First-principles data

formula & case & theory & remark & mean formation energy per adsorbate (0.7 per nm², against CH4(g) and H2(g)) [eV] & mean formation energy per adsorbate (1.4 per nm², against CH4(g) and H2(g)) [eV] & mean formation energy per adsorbate (2.0 per nm², against CH4(g) and H2(g)) [eV] & mean formation energy per adsorbate (2.7 per nm², against CH4(g) and H2(g)) [eV] & mean formation energy per adsorbate (3.4 per nm², against CH4(g) and H2(g)) [eV] & mean formation energy per adsorbate (4.1 per nm², against CH4(g) and H2(g)) [eV] \\
\hline
adlayer of Cp on Al-terminated D023-ZrAl3(110) & 1.47 nm² cell & r2SCAN+rVV10//rev-vdW-DF2 & not checked against measurements & 5.58 & 5.60 & 5.62 & 5.74 & 5.93 & 6.04 \\